DFT results

crystal, symmetry, theory, remark, me* [m_e]
sodium aluminum sulfide (NaAlS2), "P-3m1, No. 164", TASK, -, 0.46
calcium tin selenide (CaSn2Se3), "P-3m1, No. 164", TASK, -, 0.24
BeZnSn2Sb3P, "P1, No. 1", HSE06, -, 0.18
NaInGeO4, I-4, PBEsol, -, 0.41
calcium palladium hydride (Ca2PdH4), "I4/mmm, No. 139", HSE06, -, 0.24
gallium bismuth indium sulfide (GaBiIn2S6), "Cm, No. 8", r2SCAN+D3(BJ), -, 0.59
lithium silver bromide (LiAg4Br5), "I4/m, No. 87", HSE06, -, 0.24
barium lead telluride (BaPbTe2), "R3m, No. 160", HSE06, -, 0.23
YAlN2, C2/m, LDA, -, 0.35
CsMgAgTe2, I-4m2, r²SCAN, -, 0.20
SnGe2SiO8, Immm, LDA, -, 0.27
SrZrSO6, "P312, No. 149", PBEsol, -, 0.60
Hf4SSe7, P3m1, BEEF-vdW, -, 0.51
ordered Mg0.5Cd0.5SiP2, "I-4, No. 82", r²SCAN, -, 0.40
magnesium scandium zirconium oxide (MgSc2ZrO6), "R3, No. 146", vdW-DF-C09, -, 2.04
Al4BP5, "R3m, No. 160", LDA, -, 0.34
ordered KAl0.5Ga0.5S2, "C2, No. 5", r²SCAN, -, 0.37
Cd2HgZn3S6, P3m1, GLLB-SC, -, 0.16
ordered Cs1.5Na0.5Mo0.5W0.5O4, "P3m1, No. 156", r²SCAN, doubtful, 6.67
Sc2ZnO4, R3m, SOGGA11, -, 0.50
ordered CuAlTe0.5Se0.5S, "P1, No. 1", SOGGA, -, 0.19
CoIr3Sb4Te4, "R3, No. 146", r²SCAN, doubtful, 1.08
CsK2BiF6, R3, PBEsol, -, 1.18
Be2PN3, Cmc21, rMS-RPBEl, -, 0.57
barium tin zirconium oxide (BaSnZr2O6), "Imm2, No. 44", r²SCAN, -, 0.66
ordered Mg0.25Zn0.75Te0.25S0.5Se0.25, "Amm2, No. 38", HSE06, -, 0.17
CsBrF2, "P63/mmc, No. 194", LDA, -, 1.11
KNaSbH, "P3m1, No. 156", HSE06, -, 0.25
lead magnesium iodide (Pb2MgI6), "P-31m, No. 162", SCAN+rVV10, -, 0.41
zirconium lead oxide (ZrPbO4), "I-4m2, No. 119", LDA, -, 0.52
ZnAlAsS, "R3m, No. 160", PBEsol, -, 0.16
ordered Sn0.75Si0.25O2, "R-3, No. 148", LAK, -, 0.23